First-principles data

orthorhombic NiSi (space group Pnma), (001) facet, 11.0 Å thin film by optB88-vdW => electron work function 4.62 eV [lab value: NiSi (Pnma): work function = 4.82 eV]